Calculated properties

Ga hopping along Si³⁺-O-Si⁴⁺ at a Si(001)/SiO2 interface, model B (across 2: Si-O-Si 125°) at +4.0% strain by PET-MAD (a learned potential) => defect formation energy E$_{form}$, taking the atom in crystalline silicon as the reference 2.05 eV, reaction energy of the hop -0.242 eV
lead diffusion via the Si⁰–Si²⁺–O pathway at a rough SiO$_2$/Si(001) interface (entry 9: d(Si–Si) = 2.34 Å, ∠Si–O–Si = 133°) by PET-MAD (a learned potential) => defect formation energy E$_{form}$, taking the atom in crystalline silicon as the reference 3.58 eV, reaction energy of the hop 0.302 eV
Bi diffusion hop via Si⁰–Si³⁺–O at the strained SiO$_2$/Si(001) interface (ε = +4.0%, model B, entry 5: d(Si–Si) = 2.34 Å, ∠Si–O–Si = 137°) by DFT-HSE06 => defect formation energy E$_{form}$, taking the atom in crystalline silicon as the reference 0.208 eV, migration energy 1.37 eV
Si³⁺–O–Si⁴⁺ pathway for Si migration in model A of the Si(110)–SiO$_2$ interface (across 1, θ(Si–O–Si) = 125°, strain ε = -3.0%) by PET-MAD (a learned potential) => defect formation energy E$_{form}$, taking the atom in crystalline silicon as the reference 2.88 eV, reaction energy of the hop 0.455 eV